[DFT-r2SCAN] ScHfZn2 (P4/mmm), (110) surface, t_film = 6.9 Å: mean distance to the nearest neighbour = 2.814 Å, distance between the film's outermost nuclei = 5.001 Å, shortest distance between two atoms = 2.764 Å
[DFT-HSE06] Fr2NbSeBr5 (I4mm), (100) surface, t_film = 3.8 Å: mean distance to the nearest neighbour = 2.786 Å, distance between the film's outermost nuclei = 3.644 Å, shortest distance between two atoms = 2.304 Å
[DFT-HSE06] corundum-type indium(III) sulfide, (10-10) surface, t_film = 7.6 Å: mean distance to the nearest neighbour = 2.467 Å, distance between the film's outermost nuclei = 7.119 Å, shortest distance between two atoms = 2.411 Å
[DFT-r2SCAN] ZnInGeAs3 (Cm), (010) surface, 8.2 Å film: mean distance to the nearest neighbour = 2.443 Å, distance between the film's outermost nuclei = 6.760 Å, shortest distance between two atoms = 2.359 Å
[DFT-r2SCAN] Rb2CuAuCl2Br4 (I4/mmm), (100) surface, t_film = 14.8 Å: mean distance to the nearest neighbour = 2.615 Å, distance between the film's outermost nuclei = 14.71 Å, shortest distance between two atoms = 2.128 Å
[DFT-HSE06] Ba4P2O (Cmce), (110) surface, t_film = 13.0 Å: mean distance to the nearest neighbour = 2.810 Å, distance between the film's outermost nuclei = 12.42 Å, shortest distance between two atoms = 2.513 Å
[DFT-r2SCAN] ScZrZn3 (Cmcm), (001) surface, t_film = 8.5 Å: mean distance to the nearest neighbour = 2.645 Å, distance between the film's outermost nuclei = 6.603 Å, shortest distance between two atoms = 2.405 Å
[DFT-PBEsol] La6AgIn5, (010) thin film, approx. thickness: 8 Å, orientation: {110} (parent cubic basis), substitution: Sn for outermost In: mean distance to the nearest neighbour = 3.316 Å, height between the outermost atoms = 5.665 Å, distance from a replaced site to the nearest atom of the rest of the film = 3.304 Å